DFT results

Within DFT-LDA, Hg substituting for Zn in CaCu8Zn4 (C2/m) (1 in 8) (remark: doubtful: it includes the strain energy of another functional's geometry) is found to have a substitution energy E$_{sub}$ of 0.72 eV.

A S substitutional on Te (site 1 of 2) in Y$_8$GeAs$_3$Te$_4$ (R$\bar{3}$m, #166) (site fraction 1/8) was studied in DFT (PBEsol), where its substitution energy E$_{sub}$ equals -0.84 eV.

A W substitutional on vanadium in Cd$_2$InVAs$_4$ (I$\bar{4}$, #82) (site fraction 1/4) was studied in DFT (PBEsol), where its substitution energy E$_{sub}$ equals 1.00 eV.

Within SevenNet-l3i5 (machine-learned potential), Zr substituting for V (site 1 of 2) in V5MoSi2 (P-4m2) (1 in 20) is found to have a substitution energy E$_{sub}$ of 0.33 eV.

Within DFT (r2SCAN), Te substituting for Zn in ZnGeO3 (Pnma) (1 in 8) is found to have a substitution energy E$_{sub}$ of 5.48 eV.

Within hybrid DFT (HSE06), a Sn substitutional on Sb in CdSbP (C2, #5) (site fraction 1/8) is found to have a substitution energy E$_{sub}$ of 0.95 eV.

A Ga substitutional on Al (4-fold site) in Ca$_2$Al$_2$O$_5$ (Fmmm, #69) (site fraction 1/8) was studied in DFT (PBEsol), where its substitution energy E$_{sub}$ equals 2.69 eV.

Within DFT (PBEsol), N substituting for C (5-fold site) in CsNaC2 (Pbcm) (1 in 16) (remark: doubtful: the cell isn't fully relaxed) is found to have a substitution energy E$_{sub}$ of -0.92 eV.

A Nb substitutional on Pd in A15 V$_3$Pd (site fraction 1/8) was studied in hybrid DFT (HSE06), where its substitution energy E$_{sub}$ equals 0.32 eV.

In substituting for Sn (next to 6 S) in ZrSnS2Te2 (P3m1) (1 in 8) was studied in MS-PBEl (remark: doubtful: it includes the strain energy of another functional's geometry), where its substitution energy E$_{sub}$ equals -0.33 eV.

Within hybrid DFT (HSE06), an As substitutional on Pd in Pd$_3$In$_7$ (Im$\bar{3}$m, #229) (site fraction 1/12) is found to have a substitution energy E$_{sub}$ of 2.41 eV.

A Mn substitutional on Cu in BaCuSi (P$\bar{6}$m2, #187) (site fraction 1/12) was studied in DFT (PBEsol), where its substitution energy E$_{sub}$ equals 0.81 eV.

Within DFT (PBEsol), an As substitutional on Si (site 7 of 11) in Si$_{11}$C$_3$ (Cm, #8) (site fraction 1/33) is found to have a substitution energy E$_{sub}$ of 0.02 eV.

Within hybrid DFT (HSE06), an O substitutional on N in Hf$_2$Zr$_2$CN (Cmmm, #65) (site fraction 1/4) is found to have a substitution energy E$_{sub}$ of -1.63 eV.

Within DFT (PBEsol), a Cu substitutional on Rh in Mg$_3$TiRh$_4$ (P4/mmm, #123) (site fraction 1/16) is found to have a substitution energy E$_{sub}$ of 0.70 eV.

Within hybrid DFT (HSE06), a Si substitutional on Ge in ZrCuGe (I4/mmm, #139) (site fraction 1/10) is found to have a substitution energy E$_{sub}$ of -0.12 eV.

A Bi substitutional on Sb in Sr$_2$ScSbO$_6$ (C2/m, #12) (site fraction 1/4) was studied in hybrid DFT (HSE06), where its substitution energy E$_{sub}$ equals 3.14 eV.

Within DFT (r2SCAN), a Sb substitutional on Se in Fr$_3$TeSe (P3, #143) (site fraction 1/6) is found to have a substitution energy E$_{sub}$ of 1.77 eV.

An Al substitutional on Ga (site 2 of 3) in In$_2$Ga$_5$Sb$_7$ (I$\bar{4}$m2, #119) (site fraction 1/10) was studied in hybrid DFT (HSE06) (remark: doubtful: it includes the strain energy of another functional's geometry), where its substitution energy E$_{sub}$ equals -0.06 eV.

Cu substituting for Zn in TiAu3Zn2 (P4/mmm) (1 in 8) was studied in hybrid DFT (HSE06) (remark: doubtful: it includes the strain energy of another functional's geometry), where its substitution energy E$_{sub}$ equals 0.33 eV.

Ge substituting for Ga (site 2 of 2) in Ga3AlP4 (I-42m) (1 in 15) was studied in DFT (r2SCAN), where its substitution energy E$_{sub}$ equals 2.03 eV.

Within SOGGA11, an Al substitutional on Cu in orthorhombic La$_2$CuO$_4$ (site fraction 1/4) (remark: doubtful: it includes the strain energy of another functional's geometry) is found to have a substitution energy E$_{sub}$ of -6.05 eV.

A C substitutional on P in Ni$_2$PO$_5$ (Fddd, #70) (site fraction 1/4) was studied in vdW-DF-cx (remark: doubtful: it includes the strain energy of another functional's geometry), where its substitution energy E$_{sub}$ equals 4.61 eV.

Within MACE-MPA-0 (machine-learned potential), Pb substituting for In (10-fold site) in Au6AgIn2Sb (Cm) (1 in 6) is found to have a substitution energy E$_{sub}$ of 0.39 eV.

An I substitutional on Te (next to 1 Cd, 1 Hg and 2 Mg) in Mg$_2$CdHgTe$_4$ (Amm2, #38) (site fraction 1/16) was studied in rVV10 (remark: doubtful: it includes the strain energy of another functional's geometry), where its substitution energy E$_{sub}$ equals -0.02 eV.

Within PET-OMAD-S (machine-learned potential), a Ca substitutional on Ir in NbIr (P4/mmm, #123) (site fraction 1/16) is found to have a substitution energy E$_{sub}$ of 3.06 eV.

Within hybrid DFT (HSE06), a Sr substitutional on La (18-fold site) in La$_2$CoPd$_3$Ge$_4$ (P4mm, #99) (site fraction 1/8) is found to have a substitution energy E$_{sub}$ of 1.35 eV.

A Cl substitutional on O (4-fold site) in CaCu$_2$O$_3$ (Pmmn, #59) (site fraction 1/24) was studied in DFT-LDA (remark: doubtful: it includes the strain energy of another functional's geometry), where its substitution energy E$_{sub}$ equals 2.17 eV.

Within r2SCAN+D3(BJ)-ATM, Cl substituting for O in LaLuCu2O2Se2 (P4mm) (1 in 8) is found to have a substitution energy E$_{sub}$ of 5.11 eV.

Sc substituting for Zr (site 4 of 6) in Zr10IrSb5 (C2) (1 in 20) was studied in PET-MAD-S 1.6 (machine-learned potential), where its substitution energy E$_{sub}$ equals -0.18 eV.

A P substitutional on Si (next to 3 Ge and 1 Si) in SiGe (Cm, #8) (site fraction 1/18) was studied in SevenNet-0 (machine-learned potential), where its substitution energy E$_{sub}$ equals -0.03 eV.

Within PET-OMat-S (machine-learned potential), Li substituting for Zn in La2Rh4ZnGa3 (P-4m2) (1 in 4) is found to have a substitution energy E$_{sub}$ of 0.35 eV.